Computed values

Within HSE06, interstitial H in amorphous In-Ga-Zn oxide (In:Ga:Zn = 1:1:2) (remark: a learned potential made the glass; not checked against measurements) is found to have a std. dev. over sites of the lowest single-hop barrier for the proton to move to another O, charge +1 of 0.24 eV.
hydrogen interstitial in low-density a-InGaZnO₄ with a density of 4.75 g cm⁻³ was studied in HSE06 (remark: a learned potential made the glass; not checked against measurements), where its std. dev. over sites of the lowest single-hop barrier for the proton to move to another O, charge +1 equals 0.27 eV.
an O vacancy holding two H in amorphous In-Ga-Zn oxide (In:Ga:Zn = 10:1:1) was studied in HISS (remark: a learned potential made the glass; not checked against measurements; a larger cell would probably lower r2SCAN's barrier at most sites), where its σ over sites of the lowest single-step E_a (2 M–H → H₂, q = 0) equals 0.31 eV.
Within HSE06, interstitial H in amorphous In-Ga-Zn-O with an In:Ga:Zn atomic ratio of 3:1:2 (remark: a learned potential made the glass; not checked against measurements) is found to have a std. dev. over sites of the lowest single-hop barrier for the proton to move to another O, charge +1 of 0.22 eV.
interstitial H in amorphous In-Ga-Zn-O with an In:Ga:Zn atomic ratio of 1:1:4 was studied in DD-PBE0 (remark: a learned potential made the glass; not checked against measurements), where its std. dev. over sites of the lowest single-hop barrier for the proton to move to another O, charge +1 equals 0.26 eV.
Within DD-PBE0, H interstitial in amorphous In-Zn-O (In:Zn = 2:1) (remark: a learned potential made the glass; not checked against measurements; in r2SCAN it would probably ionise first at some sites; a larger cell would probably lower r2SCAN's barrier at some sites) is found to have a standard deviation over sites of the lowest single-hop migration barrier for H moving between metal atoms, charge state -1 of 0.43 eV.
Within HSE06, H interstitial in amorphous In-Ga-O (In:Ga = 3:1) (remark: a learned potential made the glass; not checked against measurements; in r2SCAN it would probably ionise first at some sites) is found to have a standard deviation over sites of the lowest single-hop migration barrier for H moving between metal atoms, charge state -1 of 0.33 eV.
hydrogen interstitial (H_i) in amorphous In₂O₃ was studied in HSE06 (remark: a learned potential made the glass; not checked against measurements), where its std. dev. over sites of the lowest single-hop barrier for the proton to move to another O, charge +1 equals 0.20 eV.
Within DD-PBE0, two H at a single O vacancy site in amorphous In Ga Zn oxide with In, Ga and Zn in the atomic ratio 1:2:1 (remark: a learned potential made the glass; not checked against measurements) is found to have an RMS deviation from the site average of the lowest one-jump barrier in charge state 0, from two M–H to one M–H and one OH (M = metal) of 0.26 eV and a standard deviation over sites of the lowest single-hop migration barrier for H moving between metal atoms, charge state 0 of 0.43 eV.
O-vacancy defect in an a-In-Ga-O film composition of In:Ga = 1:2 (atomic) was studied in r2SCAN (remark: a learned potential made the glass; not checked against measurements), where its SD over sites of the lowest one-hop vacancy diffusion barrier, charge state +2 equals 0.43 eV.
H interstitial in amorphous In-Ga-O (In:Ga = 1:5) was studied in HSE06 (relaxed in HSE06) (remark: a learned potential made the glass; not checked against measurements; in r2SCAN it would probably ionise first at some sites), where its standard deviation over sites of the lowest single-hop migration barrier for H moving between metal atoms, charge state -1 equals 0.31 eV.
H interstitial in amorphous Ga-Zn-O (Ga:Zn = 1:1) was studied in HSE06 (remark: a learned potential made the glass; not checked against measurements; in r2SCAN it would probably ionise first at some sites; a larger cell would probably lower r2SCAN's barrier at some sites), where its std. dev. over sites of the lowest single-hop barrier, H from metal to hydroxyl, charge -1 equals 0.39 eV.